Computed values

crystal	system	theory	max. C-H bond length (adsorbate) [Å]	adsorbate C–C bond length [Å]	d_C–O of the adsorbed species [Å]	d_O–H of the adsorbed species [Å]
adsorbed CH3CH2OH on Me-amd-precovered (2.5 nm⁻²) Ir(111)	1.61 nm² cell, Me-amd: N,N'-dimethylacetamidinate	rev-vdW-DF2	1.11	1.52	1.43	0.99